Computed values

According to ωB97M-V//ωB97X-D3(BJ), gaseous MnH2 (name: manganese dihydride) has a H 1s AO contribution to the ionized MO (vertical ionization) of 96 % and an RMS radius of the orbital vacated by vertical ionization of 1.9 Å.

According to ωB97M-V//ωB97X-D3(BJ), gaseous ScHCl2 (name: dichlorohydridoscandium) has a H 1s AO contribution to the ionized MO (vertical ionization) of 65 %, a Sc 3d AO contribution to the ionized MO (vertical ionization) of 13 %, a Sc 4s AO contribution to the ionized MO (vertical ionization) of 9 %, a Cl 3p AO contribution to the ionized MO (vertical ionization) of 7 %, a fraction of the vertically ionized orbital outside the occupied free-atom shells of 6 % and an RMS radius of the orbital vacated by vertical ionization of 1.3 Å.

At the ωB97M-V//ωB97X-D3(BJ) level, gaseous ScH(vinyl)2 (name: hydridodivinylscandium) shows a H 1s AO contribution to the ionized MO (vertical ionization) of 43 %, a C 2p AO contribution to the ionized MO (vertical ionization) of 36 %, a Sc 3d AO contribution to the ionized MO (vertical ionization) of 12 %, a C 2s AO contribution to the ionized MO (vertical ionization) of 4 %, a fraction of the vertically ionized orbital outside the occupied free-atom shells of 4 % and an RMS radius of the orbital vacated by vertical ionization of 2.1 Å.

At the ωB97M-V//ωB97X-D3(BJ) level, gaseous GaH3(py) (name: trihydrido(pyridine)gallium) shows a H 1s AO contribution to the ionized MO (vertical ionization) of 64 %, a Ga 4p AO contribution to the ionized MO (vertical ionization) of 26 % and an RMS radius of the orbital vacated by vertical ionization of 1.9 Å.

According to ωB97M-V//ωB97X-D3(BJ), gaseous BH3 (name: borane) has a H 1s AO contribution to the ionized MO (vertical ionization) of 54 %, a B 2p AO contribution to the ionized MO (vertical ionization) of 38 %, a fraction of the vertically ionized orbital outside the occupied free-atom shells of 8 % and an RMS radius of the orbital vacated by vertical ionization of 1.3 Å.

According to ωB97M-V//ωB97X-D3(BJ), gaseous GaH2F (name: fluorodihydridogallium) has a H 1s AO contribution to the ionized MO (vertical ionization) of 60 %, a F 2p AO contribution to the ionized MO (vertical ionization) of 21 %, a Ga 4p AO contribution to the ionized MO (vertical ionization) of 16 % and an RMS radius of the orbital vacated by vertical ionization of 1.7 Å.

According to ωB97M-V//ωB97X-D3(BJ), gaseous GaH3(NCMe) (name: (acetonitrile)trihydridogallium) has a H 1s AO contribution to the ionized MO (vertical ionization) of 66 %, a Ga 4p AO contribution to the ionized MO (vertical ionization) of 28 %, a fraction of the vertically ionized orbital outside the occupied free-atom shells of 4 % and an RMS radius of the orbital vacated by vertical ionization of 1.7 Å.